{"formula": "BaCa4Se5", "sg": "C2/m", "xc": "DFT-r2SCAN", "reciprocal of the direction-averaged inverse hole effective mass [m_e]": 0.454}
{"formula": "MnPd2O6", "sg": "P-31m", "xc": "TASK", "reciprocal of the direction-averaged inverse hole effective mass [m_e]": 3.056, "maximum atom-resolved spin moment [μB]": 3.176}
{"formula": "Mg3Sn5O8", "sg": "P4mm", "xc": "rVV10", "reciprocal of the direction-averaged inverse hole effective mass [m_e]": 1.529}
{"formula": "CdGa4P4Se", "sg": "Cm", "xc": "GAM", "reciprocal of the direction-averaged inverse hole effective mass [m_e]": 0.327}
{"formula": "RbInS2", "sg": "R-3m", "xc": "DFT-HSE06", "remark": "doubtful", "reciprocal of the direction-averaged inverse hole effective mass [m_e]": 0.669}
{"formula": "Mg2Sn3GeO6", "sg": "Cm", "xc": "DFT-r2SCAN", "remark": "doubtful", "reciprocal of the direction-averaged inverse hole effective mass [m_e]": 1.754}
{"formula": "MgAg2SnTe3Se", "sg": "Cm", "xc": "DFT-r2SCAN", "reciprocal of the direction-averaged inverse hole effective mass [m_e]": 0.196, "alloy formation enthalpy from the I-42m parent compounds MgAg2SnTe4 and MgAg2SnSe4 [meV per atom]": 6.026}
{"formula": "PbCdBr2I2", "sg": "C2/m", "case": "sheet, layer count 2", "xc": "PBEsol+D3(BJ)", "remark": "doubtful", "reciprocal of the direction-averaged inverse hole effective mass [m_e]": 0.743}
{"formula": "strontium zinc oxide", "sg": "Cmcm", "xc": "DFT-PBEsol", "remark": "doubtful", "reciprocal of the direction-averaged inverse hole effective mass [m_e]": 1.084}
{"formula": "wurtzite-stannite MgCu2SiS4", "xc": "DFT-r2SCAN", "reciprocal of the direction-averaged inverse hole effective mass [m_e]": 0.920}
{"formula": "CaTi2WO8", "sg": "C2/m", "xc": "DFT-PBEsol", "reciprocal of the direction-averaged inverse hole effective mass [m_e]": 2.084, "Voigt–Reuss–Hill shear modulus [GPa]": 55.62, "Hill-averaged Young's modulus [GPa]": 136.4, "Poisson's ratio ν_H in the Hill approximation": 0.226, "longitudinal sound speed in the polycrystalline material [km/s]": 5.506}
{"formula": "RbK3In4Sb4H4", "sg": "R3m", "xc": "DFT-PBEsol", "remark": "doubtful", "reciprocal of the direction-averaged inverse hole effective mass [m_e]": 0.199}
{"formula": "CaZnO2", "sg": "Pmmn", "xc": "optB88-vdW+U", "remark": "doubtful", "reciprocal of the direction-averaged inverse hole effective mass [m_e]": 1.136}
{"formula": "CaY2Se4", "sg": "Imma", "xc": "DFT (LDA)", "reciprocal of the direction-averaged inverse hole effective mass [m_e]": 0.595}
{"formula": "Sr2CN2F2", "sg": "P-3m1", "xc": "optB88-vdW", "remark": "doubtful", "reciprocal of the direction-averaged inverse hole effective mass [m_e]": 5.887}
{"formula": "Ba2Sr2SeTe3", "sg": "Cmmm", "xc": "AM05", "reciprocal of the direction-averaged inverse hole effective mass [m_e]": 0.408, "Voigt–Reuss–Hill shear modulus [GPa]": 20.09, "Hill-averaged Young's modulus [GPa]": 50.26, "highest zone-center phonon frequency of the computed cell [cm-1]": 143.4, "alloy formation enthalpy from the Cmmm parent compounds Ba4SeTe3 and Sr4SeTe3 [meV per atom]": 14.93, "Poisson's ratio ν_H in the Hill approximation": 0.251}
{"formula": "Zn2Si2PSbAs2", "sg": "C2", "xc": "DFT-r2SCAN", "reciprocal of the direction-averaged inverse hole effective mass [m_e]": 0.187}
{"formula": "Li2ThBr6", "sg": "P-31m", "xc": "rVV10", "remark": "doubtful", "reciprocal of the direction-averaged inverse hole effective mass [m_e]": 1.079}
{"formula": "Nb2Mo2O11", "sg": "R-3m", "case": "sheet, layer count 1", "xc": "rVV10", "remark": "doubtful", "reciprocal of the direction-averaged inverse hole effective mass [m_e]": 1.580}
{"formula": "Li2ScSbS4", "sg": "P2/m", "xc": "TM", "reciprocal of the direction-averaged inverse hole effective mass [m_e]": 0.303}
{"formula": "AgNCO", "sg": "P21/m", "case": "sheet, layer count 2", "xc": "rVV10", "reciprocal of the direction-averaged inverse hole effective mass [m_e]": 1.286}
{"formula": "Cd4HgSe5", "sg": "I-4m2", "xc": "mBEEF", "reciprocal of the direction-averaged inverse hole effective mass [m_e]": 0.218}
{"formula": "Hf3TiS4Se4", "sg": "Pm", "xc": "r2SCAN+D3(BJ)", "reciprocal of the direction-averaged inverse hole effective mass [m_e]": 0.663}
{"formula": "RbK2NbO4", "sg": "I-42m", "xc": "DFT-PBEsol", "remark": "doubtful", "reciprocal of the direction-averaged inverse hole effective mass [m_e]": 3.727}